First-principles data

* Os2GdSi2 in I4/mmm: hybrid DFT (HSE06) density of states within about 0.4 eV of the Fermi level 0.377 states/eV per atom, spin polarisation near the Fermi level -3.15 %, largest spin moment on one atom 7.147 μB
* VTe4 in Cccm, neutral Te vacancy, 30-atom cell, V-rich: DFT (r2SCAN) defect formation energy -1.11 eV
* Al5P2As2Sb in R3m: DFT-LDA mean electron mass 0.33 electron masses
* RhIr5Hf6 in P-1, neutral missing iridium atom (v_Ir) (next to 7 Hf and 4 Ir), supercell of 24 atoms: DFT (PBEsol) density of states within about 0.4 eV of the Fermi level 0.516 states/eV per atom
* copper metasilicate in Pmma, silicon-site lithium (Li_Si), 12.5% Li substitution: HLE16 (remark: not the ground state; doubtful: the moment doesn't fit the electron count, so bands are partly filled on this k-mesh) net spin moment of the cell 7.699 μB, largest spin moment on one atom 0.742 μB
* Ga3NiRh2Zr3(10-10) surface in P-62m, t_film = 6.2 Å: BEEF-vdW (remark: doubtful: it includes the strain energy of another functional's geometry) surface energy 1.96 J/m²
* In2Y6C in Fm-3m, carbon-site phosphorus (P_C), 1/4 substitution: DFT (PBEsol) substitution energy -0.69 eV
* Ag4V2Ti in I4mm: DFT (r2SCAN) density 8.252 g/cm³, mean distance to the nearest neighbour 2.769 Å, mean distance from Ti to its 14 nearest neighbours 2.964 Å, mean distance from V to its 14 nearest neighbours 2.965 Å
* Pt4Co in C2/m, platinum-site silver (Ag_Pt), 1/24 substitution: DFT (r2SCAN) density of states within about 0.4 eV of the Fermi level 0.937 states/eV per atom, spin polarisation near the Fermi level -28.57 %, net spin moment of the cell 20.97 μB, largest spin moment on one atom 2.260 μB
* Li4Sr4BiSb3 in I4mm: DFT (r2SCAN) hole mass (harmonic mean over directions) 0.284 m_e, shear modulus (Hill average) 25.18 GPa, Young's modulus (Hill average) 60.79 GPa, energy of mixing from LiSrBi and LiSrSb in the P4/nmm structure 1.226 meV/atom, Poisson's ratio (Hill average) 0.207, longitudinal speed of sound in a polycrystal 3.822 km/s
* Cu5Ag4Co3 in P3m1, copper-site cadmium (Cd_Cu) (site 2 of 5), 20% Cd substitution: DFT (r2SCAN) (remark: doubtful) net spin moment of the cell 5.576 μB
* InSbTe2 in R-3m: DFT (r2SCAN) volume 32.1 Å³ per atom
* Zn4HgCdMg2Te8 in Amm2: WC (remark: doubtful: it includes the strain energy of another functional's geometry) energy of formation -0.44 eV per atom
* Hf3Ta4NbC8 in Cm, N substituting for C (site 2 of 8), 1 in 24: DFT (PBEsol) substitution energy -1.61 eV
* VMo2S3Se3 in Cm, 2D sheet, 2 monolayers: rev-vdW-DF2 density of states within about 0.2 eV of the Fermi level 0.479 states/eV per atom
* Pd2Se3(010) surface in Pbcn, t_film = 9.8 Å: hybrid DFT (HSE06) calculated band gap 0.00 eV
* Ca2BN in C2/m, neutral Ca vacancy (3-fold site), 24-atom cell, from the pure elements: PET-OMAD-S (machine-learned potential) defect formation energy 2.22 eV
* Hf2NbTe6 in C2/m, sheet, 1 layer: HISS work function 4.84 eV
* Y4CSn2(100) surface in I4/mmm, t_film = 4.7 Å: DFT (r2SCAN) electron affinity 2.78 eV
* Bi2GaIn(110) surface in C2/m, t_film = 4.3 Å: hybrid DFT (HSE06) (remark: doubtful) work function 3.97 eV
* Pt3SSe2Te3 in Cm: r2SCAN+rVV10 mean spacing of the layers 5.115 Å
* Pt4RhV5(110) surface in P4/mmm, t_film = 3.8 Å: HSE12s work function 4.77 eV
* Ga2Au2Y in P4/nmm: DFT (PBEsol) energy of formation -0.65 eV per atom
* alpha-tantalum hemicarbide, tantalum-site cerium (Ce_Ta), 1/18 substitution: hybrid DFT (HSE06) (remark: doubtful: it includes the strain energy of another functional's geometry) substitution energy 3.22 eV